formula, space group, theory, result
CaPb₂Te₃, P-3m1, hybrid DFT (HSE06), length of lattice vector a 4.581 Å; c lattice constant 11.26 Å; density 6.791 g/cm^3; average nearest-neighbour interatomic distance 3.231 Å; shortest interatomic distance 3.208 Å
YGa₃Al₂N₆, P2, MACE-MPA-0 (machine-learned potential), atomic volume 12 Å³/atom